the aqueous oxidation of the Si-Ge bond of Si(OH)3-Ge(GeH3)3 (a cluster model of SiGe) by peracetic acid, 3 further explicit waters, etchant at 1 mol/L, multistep oxidation / LC-ωPBE-D3(BJ)/SMD//B3LYP-D4 (remark: this method missed its lab check; ωB97M-V's barriers for Ge and SiGe are far above those from measured etch rates) / overall free-energy barrier ΔG‡ (25 °C, largest climb from the reactants or any earlier minimum) 85.9 kJ mol⁻¹ / base-10 logarithm of the per-bond Eyring rate in s⁻¹ at 25 °C and an etchant concentration of 1 mol L⁻¹ -2.3
the aqueous cleavage of the Sn-O bond of Sn(OH)2F-OSn(OH)3 (a cluster model of SnO2) by acid hydrolysis with H3O⁺, 3 further explicit waters, etchant at 1 mol/L, hydrolysis / ωB97M-V/C-PCM//B3LYP-D4 (remark: this method missed its lab check; the metal has fewer neighbors than in many solids, so may react far more easily than its film; the metal may hold too few waters; ωB97M-V's barriers on metals are below measured ones; forms with a further bridge, which can be much lower, were left out) / overall free-energy barrier ΔG‡ (25 °C, largest climb from the reactants or any earlier minimum) 52.9 kJ mol⁻¹ / base-10 logarithm of the per-bond Eyring rate in s⁻¹ at 25 °C and an etchant concentration of 1 mol L⁻¹ 3.5
Si–Si bond cleavage in SiH(OH)2-SiH3 (a cluster model of silicon) via acid hydrolysis with aqueous H3O⁺, extra explicit H2O: 3, etchant: 1 mol/L, pathway: direct, no adduct / PBE0-D3(BJ)/SMD//B3LYP-D4 (remark: this method missed its lab check; probably too high, as the hydronium must stay beside the bond) / overall free-energy barrier ΔG‡ (25 °C, largest climb from the reactants or any earlier minimum) 139.5 kJ mol⁻¹ / base-10 logarithm of the per-bond Eyring rate in s⁻¹ at 25 °C and an etchant concentration of 1 mol L⁻¹ -11.6
aqueous reaction of HF with B(OH)2-OSi(OH)3 (a model cluster for borosilicate glass) that breaks the B–O bond, without additional explicit water molecules, etchant 1 mol L⁻¹, associative route / ωB97M-V/C-PCM//B3LYP-D4 (remark: this method missed its lab check) / overall free-energy barrier ΔG‡ (25 °C, largest climb from the reactants or any earlier minimum) 105.3 kJ mol⁻¹ / base-10 logarithm of the per-bond Eyring rate in s⁻¹ at 25 °C and an etchant concentration of 1 mol L⁻¹ -5.7
aqueous-phase Ge–H scission of GeH3-H by the NH2O⁻ ion, extra explicit H2O: 3, etchant: 1 mol/L, pathway: direct, no adduct / ωB97M-V/C-PCM//B3LYP-D4 (remark: this method missed its lab check; a lower path may exist; ωB97M-V's barriers for Ge and SiGe are far above those from measured etch rates) / overall free-energy barrier ΔG‡ (25 °C, largest climb from the reactants or any earlier minimum) 119.8 kJ mol⁻¹ / base-10 logarithm of the per-bond Eyring rate in s⁻¹ at 25 °C and an etchant concentration of 1 mol L⁻¹ -8.2
the aqueous oxidation of the Si-Ge bond of Si(OH)3-GeH3 (a cluster model of SiGe) by H2O2 with F⁻, 3 further explicit waters, etchant at 1 mol/L, its parts already together, an alternative to the lowest path found, multistep oxidation / r2SCAN-D4/SMD//B3LYP-D4 (remark: this method missed its lab check; ωB97M-V's barriers for Ge and SiGe are far above those from measured etch rates) / overall free-energy barrier ΔG‡ (25 °C, largest climb from the reactants or any earlier minimum) 52.3 kJ mol⁻¹
rupture of the Si–N linkage of Si(OH)F2–NHSiH3 (a molecular model of silicon nitride) by H3PO4 and H3O⁺ acting together in water, 3 more waters included explicitly, 1 mol dm⁻³ etchant with its components already associated, proceeds associatively / LC-ωPBE-D3(BJ)/SMD//B3LYP-D4 (remark: this method missed its lab check; ωB97M-V's Si-N barriers are far below those from measured etch rates) / overall free-energy barrier ΔG‡ (25 °C, largest climb from the reactants or any earlier minimum) 55.7 kJ mol⁻¹ / common logarithm of the transition-state theory (TST) rate per bond per second with 1 molar pre-associated etchant at 25 °C 3.0
rupture of the Si–O bond of Si(NH2)(OH)2-OSiH3 (a model cluster for silicon oxynitride) by a water molecule with the aid of NH3 in aqueous solution, with 3 extra explicit water molecules and 1 M etchant, via an associative route / ωB97M-V/SMD//B3LYP-D4 (remark: this method missed its lab check; probably overstates the barrier, as another protonated group would leave first) / largest free energy barrier at 25 °C measured from the reactants or any preceding on- or off-pathway minimum 62.1 kJ mol⁻¹ / base-10 logarithm of the per-bond Eyring rate in s⁻¹ at 25 °C and an etchant concentration of 1 mol L⁻¹ 1.9 / log10 of the bimolecular Eyring rate constant per bond (L mol⁻¹ s⁻¹, 25 °C, dilute limit) 2.5
the aqueous cleavage of the Si-Si bond of SiH-Si at a corner of a ten-atom cage cut from silicon and capped with H, as on a (111) face (a cluster model of silicon) by acid hydrolysis with H3O⁺, 3 further explicit waters, etchant at 1 mol/L, an alternative to the lowest path found, dissociative path / LC-ωPBE-D3(BJ)/SMD//B3LYP-D4 (remark: this method missed its lab check; rough, as a constrained structure stands in for a saddle; probably too high, as the hydronium must stay beside the bond) / overall free-energy barrier ΔG‡ (25 °C, largest climb from the reactants or any earlier minimum) 220.4 kJ mol⁻¹
Zr–O bond-breaking reaction in the etching of ZrO2 by aqueous HF2⁻ with NH4⁺, modeled by the Zr(OH)3-OZr(OH)3 cluster, pathway with the new ligand coordinating to the metal first, 3 additional explicit waters, preformed etchant complex at 1 mol/L / ωB97M-V/SMD//B3LYP-D4 (remark: this method missed its lab check; the metal has fewer neighbors than in many solids, so may react far more easily than its film; the metal may hold too few waters; ωB97M-V's barriers on metals are below measured ones; forms with a further bridge, which can be much lower, were left out) / overall free-energy barrier ΔG‡ (25 °C, largest climb from the reactants or any earlier minimum) 47.7 kJ mol⁻¹ / common logarithm of the transition-state theory (TST) rate per bond per second with 1 molar pre-associated etchant at 25 °C 4.4
reaction of H2O2 with AlCl2(H2O)–OAl(OH)2(H2O) (model compound for Al2O3) in water that cleaves the Al–O linkage but not the reagent's O–O bond, plus 3 explicit H2O, etchant conc. 1 M, route beginning with attachment of the incoming group to the metal / ωB97M-V/SMD//B3LYP-D4 (remark: this method missed its lab check; the metal has fewer neighbors than in many solids, so may react far more easily than its film; the metal may hold too few waters; ωB97M-V's barriers on metals are below measured ones; forms with a further bridge, which can be much lower, were left out) / overall free-energy barrier ΔG‡ (25 °C, largest climb from the reactants or any earlier minimum) 53.0 kJ mol⁻¹ / base-10 logarithm of the per-bond Eyring rate in s⁻¹ at 25 °C and an etchant concentration of 1 mol L⁻¹ 3.5
H3PO4-assisted aqueous-phase reaction Ge(GeH3)3-GeH3 + H2O (Ge–Ge cleavage, Ge cluster model), extra explicit H2O: 3, etchant: 1 mol/L, pathway: direct, no adduct / LC-ωPBE-D3(BJ)/SMD//B3LYP-D4 (remark: this method missed its lab check; ωB97M-V's barriers for Ge and SiGe are far above those from measured etch rates) / overall free-energy barrier ΔG‡ (25 °C, largest climb from the reactants or any earlier minimum) 189.7 kJ mol⁻¹ / base-10 logarithm of the per-bond Eyring rate in s⁻¹ at 25 °C and an etchant concentration of 1 mol L⁻¹ -20.4
aqueous HF plus H3O⁺ etching step breaking the Si-O bond of Si(CH2CH2CF3)(CH3)2-OSiH3 (silylated oxide or low-k film cluster model), 3 extra explicit H2O, [preassociated etchant] = 1 M, direct route, no adduct / LC-ωPBE-D3(BJ)/SMD//B3LYP-D4 (remark: this method missed its lab check) / overall free-energy barrier ΔG‡ (25 °C, largest climb from the reactants or any earlier minimum) 86.2 kJ mol⁻¹ / common logarithm of the transition-state theory (TST) rate per bond per second with 1 molar pre-associated etchant at 25 °C -2.3
Sn-O bond-breaking step in wet etching of a tin-oxo resist by aqueous HF (cluster model Sn(CH3)(OH)2-OSn(OH)2CH3), plus 3 explicit H2O, etchant conc. 1 M, route beginning with attachment of the incoming group to the metal / ωB97M-V/C-PCM//B3LYP-D4 (remark: this method missed its lab check; the metal has fewer neighbors than in many solids, so may react far more easily than its film; the metal may hold too few waters; ωB97M-V's barriers on metals are below measured ones; forms with a further bridge, which can be much lower, were left out) / overall free-energy barrier ΔG‡ (25 °C, largest climb from the reactants or any earlier minimum) 27.6 kJ mol⁻¹ / base-10 logarithm of the per-bond Eyring rate in s⁻¹ at 25 °C and an etchant concentration of 1 mol L⁻¹ 8.0
Ta–N bond breaking by acid (H3O⁺) hydrolysis at an oxidized tantalum nitride surface in water (cluster model: TaO(OH)2-NHTaO(OH)2), extra explicit H2O: 3, etchant: 1 mol/L, reaction type: hydrolysis / LC-ωPBE-D3(BJ)/SMD//B3LYP-D4 (remark: this method missed its lab check; the metal has fewer neighbors than in many solids, so may react far more easily than its film; the metal may hold too few waters; ωB97M-V's barriers on metals are below measured ones; forms with a further bridge, which can be much lower, were left out) / overall free-energy barrier ΔG‡ (25 °C, largest climb from the reactants or any earlier minimum) 55.3 kJ mol⁻¹ / base-10 logarithm of the per-bond Eyring rate in s⁻¹ at 25 °C and an etchant concentration of 1 mol L⁻¹ 3.1
aqueous-phase Si–N bond cleavage of Si(OSiH3)3–NHSiH3 (silicon oxynitride cluster) by OH⁻ in the presence of N(CH3)4⁺, 3 more waters included explicitly, 1 mol dm⁻³ etchant with its components already associated, proceeds associatively / LC-ωPBE-D3(BJ)/SMD//B3LYP-D4 (remark: this method missed its lab check; ωB97M-V's Si-N barriers are far below those from measured etch rates) / overall free-energy barrier ΔG‡ (25 °C, largest climb from the reactants or any earlier minimum) 48.2 kJ mol⁻¹ / common logarithm of the transition-state theory (TST) rate per bond per second with 1 molar pre-associated etchant at 25 °C 4.4
Si–N bond cleavage by aqueous H2PO4⁻ in the silicon nitride cluster model Si(NHSiH3)(NH2)2-NH2, 3 additional explicit H₂O, etchant at 1 mol L⁻¹, alternative pathway (associative) rather than the lowest found / ωB97M-V/C-PCM//B3LYP-D4 (remark: this method missed its lab check; ωB97M-V's Si-N barriers are far below those from measured etch rates) / overall free-energy barrier ΔG‡ (25 °C, largest climb from the reactants or any earlier minimum) 45.7 kJ mol⁻¹
Ti-O bond breaking by OH⁻(aq) in TiO2 modeled as a Ti(OH)3-OTi(OH)3 cluster, no added explicit water, 1 mol L⁻¹ etchant, hydrolytic cleavage path / ωB97M-V/C-PCM//B3LYP-D4 (remark: this method missed its lab check; the metal has fewer neighbors than in many solids, so may react far more easily than its film; the metal may hold too few waters; with so few waters the barrier may be far off; ωB97M-V's barriers on metals are below measured ones; forms with a further bridge, which can be much lower, were left out) / overall free-energy barrier ΔG‡ (25 °C, largest climb from the reactants or any earlier minimum) 30.8 kJ mol⁻¹ / base-10 logarithm of the per-bond Eyring rate in s⁻¹ at 25 °C and an etchant concentration of 1 mol L⁻¹ 7.4
Hf–N bond breaking by acid (H3O⁺) hydrolysis at an oxidized hafnium nitride surface in water (cluster model: HfF3-NHHf(OH)3), extra explicit H2O: 3, etchant: 1 mol/L, reaction type: hydrolysis / r2SCAN-D4/SMD//B3LYP-D4 (remark: this method missed its lab check; the metal has fewer neighbors than in many solids, so may react far more easily than its film; the metal may hold too few waters; ωB97M-V's barriers on metals are below measured ones; forms with a further bridge, which can be much lower, were left out) / overall free-energy barrier ΔG‡ (25 °C, largest climb from the reactants or any earlier minimum) 70.2 kJ mol⁻¹ / base-10 logarithm of the per-bond Eyring rate in s⁻¹ at 25 °C and an etchant concentration of 1 mol L⁻¹ 0.5
Ge–Ge bond cleavage by water in the Ge cluster model Ge(GeH3)(OH)2-GeH3 in the aqueous phase, direct mechanism in pure water, no adduct, 6 extra explicit H2O / PBE0-D3(BJ)/SMD//B3LYP-D4 (remark: this method missed its lab check; ωB97M-V's barriers for Ge and SiGe are far above those from measured etch rates) / overall free-energy barrier ΔG‡ (25 °C, largest climb from the reactants or any earlier minimum) 122.9 kJ mol⁻¹ / log₁₀(k_TST/s⁻¹) per bond (pure H₂O, 25 °C) -8.7
the aqueous cleavage of the Si-O bond of Si(CH3)F2-OSiH3 (a cluster model of a low-k organosilicate) by HF, 3 further explicit waters, etchant at 1 mol/L, associative path / LC-ωPBE-D3(BJ)/SMD//B3LYP-D4 (remark: this method missed its lab check) / overall free-energy barrier ΔG‡ (25 °C, largest climb from the reactants or any earlier minimum) 54.3 kJ mol⁻¹ / base-10 logarithm of the per-bond Eyring rate in s⁻¹ at 25 °C and an etchant concentration of 1 mol L⁻¹ 3.3
the aqueous oxidation of the Ge-Si bond of GeH(SiH3)2-SiH3 (a cluster model of SiGe) by H2O2 with HF, 3 further explicit waters, etchant at 1 mol/L, its parts already together, an alternative to the lowest path found, one-step oxidation / PBE0-D3(BJ)/SMD//B3LYP-D4 (remark: this method missed its lab check; ωB97M-V's barriers for Ge and SiGe are far above those from measured etch rates) / overall free-energy barrier ΔG‡ (25 °C, largest climb from the reactants or any earlier minimum) 116.2 kJ mol⁻¹
aqueous cleavage of the Si-O bond of SiF-O at a corner of the cube Si8O12, whose other corners bear H (a cluster model of SiO2) by HF with H3O⁺, 3 more waters included explicitly, 1 mol dm⁻³ etchant with its components already associated, proceeds associatively / PBE0-D3(BJ)/SMD//B3LYP-D4 (remark: this method missed its lab check) / overall free-energy barrier ΔG‡ (25 °C, largest climb from the reactants or any earlier minimum) 81.7 kJ mol⁻¹ / common logarithm of the transition-state theory (TST) rate per bond per second with 1 molar pre-associated etchant at 25 °C -1.5
Hf-O bond breaking by H3PO4(aq) in HfO2 modeled as a Hf(OH)3-OHf(OH)3 cluster, 1 further explicit water, etchant at 1 mol/L, an alternative to the lowest path found, a path on which the metal first binds the new group / LC-ωPBE-D3(BJ)/SMD//B3LYP-D4 (remark: this method missed its lab check; the metal has fewer neighbors than in many solids, so may react far more easily than its film; the metal may hold too few waters; ωB97M-V's barriers on metals are below measured ones; forms with a further bridge, which can be much lower, were left out) / overall free-energy barrier ΔG‡ (25 °C, largest climb from the reactants or any earlier minimum) 54.9 kJ mol⁻¹